DFT results

crystal  system  theory  remark  desorption energy of the etching product [eV]
(001) CuCl₂ surface  reaction Cu(tfac)* + Cl* → Cu vacancy + CuCl(tfac)(g) (tfac = trifluoroacetylacetonate) at a top Cu atom (originally bonded to 4 Cl), 1.67 nm² cell  HSE06-D3(BJ)//r2SCAN+rVV10  not checked against measurements; a lower magnetic state may exist; its electronic state is in doubt  1.95
fluorinated monoclinic HfO2(-111), with 18.3 F per nm²  reaction HfBr2* + 2 F* → Hf vacancy + HfF2Br2(g) at a top Hf atom (originally bonded to 6 F; already out on the surface, 6.3 Å from its lattice site), in a rebuilt form of the surface, 1.31 nm² cell  ωB97M-V//r2SCAN+rVV10  not checked against measurements; the surface has many rebuilt forms, and lower ones may exist; the surface is metastable, as it has a lower form  2.74
fivefold site of FeF₃(01-12)  reaction Fe(acac)3* → Fe vacancy + Fe(acac)3(g) at a top Fe atom (originally bonded to 5 F), 1.33 nm² cell  rev-vdW-DF2//r2SCAN+rVV10  not checked against measurements; a state may be metastable; another spin state is close in energy; crowded by its periodic images  2.16
LaCl3(10-10)  reaction La(PF3)* + 3 Cl* → La vacancy + LaCl3(PF3)(g) at a top La atom (originally bonded to 8 Cl), 1.96 nm² cell  rev-vdW-DF2//r2SCAN+rVV10  not checked against measurements  4.51
sixfold-coordinated site on GaF₃(01-12)  reaction Ga(HCOO)2* + F* → Ga vacancy + GaF(HCOO)2(g) at a top Ga atom (originally bonded to 6 F), 2.01 nm² cell  rev-vdW-DF2//r2SCAN+rVV10  not checked against measurements; a state may be metastable  4.43
β-ZrF₄(100) slab  reaction Zr(N2H4)* + 4 F* → Zr vacancy + ZrF4(N2H4)(g) at a top Zr atom (originally bonded to 6 F), 1.54 nm² cell  r2SCAN+rVV10  not checked against measurements; a state may be metastable  4.32
(111) BaF₂ surface  reaction Ba(CH3)2* → Ba vacancy + Ba(CH3)2(g) at a top Ba atom (originally bonded to 7 F), 1.48 nm² cell  HSE06-D3(BJ)//r2SCAN+rVV10  not checked against measurements  5.38
ScF3(100) at its fivefold site  reaction Sc(N2H4)2* + 3 F* → Sc vacancy + ScF3(N2H4)2(g) at a top Sc atom (originally bonded to 5 F), 1.62 nm² cell  ωB97M-V//r2SCAN+rVV10  not checked against measurements; a state may be metastable; includes a rearrangement of the surface; the vacancy's form may be peculiar to r2SCAN+rVV10  5.99
α-PdCl₂(110) slab  reaction Pd(acac)2* → Pd vacancy + Pd(acac)2(g) at a top Pd atom (originally bonded to 4 Cl), 1.55 nm² cell  RPBE//r2SCAN+rVV10  not checked against measurements; a state may be metastable  -0.80
(001) SnF₄ surface  reaction Sn(THF)* + 4 F* → Sn vacancy + SnF4(THF)(g) at a top Sn atom (originally bonded to 6 F), 1.65 nm² cell  HSE06-D3(BJ)//r2SCAN+rVV10  not checked against measurements  4.20
fluorinated rutile SnO2(110), with 9.3 F per nm²  reaction Sn(SCH3)4* → Sn vacancy + Sn(SCH3)4(g) at a top Sn atom (originally bonded to 5 O and 1 F), 1.29 nm² cell  rev-vdW-DF2//r2SCAN+rVV10  not checked against measurements; a state may be metastable; sensitive to the slab's thickness  2.15
(-111) HfF₄ surface  reaction Hf(CH3)4* → Hf vacancy + Hf(CH3)4(g) at a top Hf atom (originally bonded to 6 F), 1.78 nm² cell  ωB97M-V//r2SCAN+rVV10  not checked against measurements  1.56
LiF(100)  reaction Li(PEt3)* + F* → Li vacancy + LiF(PEt3)(g) at a top Li atom (originally bonded to 5 F), 1.18 nm² cell  RPBE//r2SCAN+rVV10  not checked against measurements  2.36
Fe(110) with an adatom  reaction FeCl2(CO)* → FeCl2(CO)(g) at the added Fe atom (originally bonded to 4 Fe), 1.44 nm² cell  rev-vdW-DF2//r2SCAN+rVV10  not checked against measurements; a ligand lies nearer to the terrace than to the adatom; a state may be metastable  4.89
Ni(111) with an adatom  reaction Ni(hfac)* → Ni(hfac)(g) at the added Ni atom (originally bonded to 3 Ni), 1.30 nm² cell  RPBE//r2SCAN+rVV10  not checked against measurements  0.23
(010) YF₃ surface  reaction Y(OCH3)2* + F* → Y vacancy + YF(OCH3)2(g) at a top Y atom (originally bonded to 8 F), 1.66 nm² cell  r2SCAN+rVV10  not checked against measurements  6.68